Calculations on orthorhombic hafnium tantalum nitride HfTaN2 (Pbcm) with r²SCAN yield a superconducting gap variation over the Fermi surface (r2SCAN) of 58 %, an intrinsic coherence length ξ0 from r²SCAN of 485 nm, a defect-free London length λL of 59 nm, a r2SCAN-calculated λ × mean-squared phonon energy of 603 meV² and a logarithmic average phonon frequency ω_log in r2SCAN of 24.6 meV.
With r²SCAN, we obtain for ζ-Ti4N3 a superconducting gap variation over the Fermi surface (r2SCAN) of 52 %, an intrinsic coherence length ξ0 from r²SCAN of 124 nm, a defect-free London length λL with the r2SCAN functional of 66 nm, a r2SCAN-calculated λ × mean-squared phonon energy of 942 meV² and a logarithmic average phonon frequency ω_log of 35.2 meV.
Calculations on orthorhombic intermetallic Sm3Bi7 (Immm) with r²SCAN yield a superconducting gap variation over the Fermi surface (r2SCAN) of 39 %, an intrinsic coherence length ξ0 from r²SCAN of 124 nm, a defect-free London length λL with the r2SCAN functional of 88 nm, a r2SCAN-calculated λ × mean-squared phonon energy of 54 meV² and a logarithmic average phonon frequency ω_log of 6.8 meV.
With r²SCAN, we obtain for monoclinic intermetallic TiNb4MoSn2 (Pm) a superconducting gap variation over the Fermi surface (r2SCAN) of 44 %, an intrinsic coherence length ξ0 of 12 nm, a defect-free London length λL with the r2SCAN functional of 92 nm, a r2SCAN-calculated λ × mean-squared phonon energy of 349 meV² and a logarithmic average phonon frequency ω_log in r2SCAN of 14.5 meV.
Calculations on rhombohedral intermetallic BaCd17Pb (R3m) with r²SCAN yield a superconducting gap variation over the Fermi surface (r2SCAN) of 19 %, an intrinsic coherence length ξ0 from r²SCAN of 195 nm, a defect-free London length λL with the r2SCAN functional of 68 nm, a r2SCAN-calculated λ × mean-squared phonon energy of 43 meV², a logarithmic average phonon frequency ω_log in r2SCAN of 5.2 meV and a pair-breaking current density in the absence of defects of 11 MA/cm².
With r²SCAN, we obtain for rhombohedral NbTi2CN2 (R-3m) a superconducting gap variation over the Fermi surface (r2SCAN) of 73 %, an intrinsic coherence length ξ0 from r²SCAN of 72 nm, a defect-free London length λL with the r2SCAN functional of 89 nm, a r2SCAN-calculated λ × mean-squared phonon energy of 838 meV² and a logarithmic average phonon frequency ω_log in r2SCAN of 29.0 meV.
With r²SCAN, we obtain for rhombohedral TiZr6N6H2 (R3m) a superconducting gap variation over the Fermi surface (r2SCAN) of 53 %, an intrinsic coherence length ξ0 from r²SCAN of 92 nm, a defect-free London length λL of 50 nm, a r2SCAN-calculated λ × mean-squared phonon energy of 1100 meV² and a logarithmic average phonon frequency ω_log in r2SCAN of 30.4 meV.
With r²SCAN, we obtain for Na2LiMgB6C6 (Cm) a superconducting gap variation over the Fermi surface (r2SCAN) of 181 %, an intrinsic coherence length ξ0 from r²SCAN of 9 nm, a defect-free London length λL with the r2SCAN functional of 86 nm, a r2SCAN-calculated λ × mean-squared phonon energy of 5410 meV² and a logarithmic average phonon frequency ω_log in r2SCAN of 59.0 meV.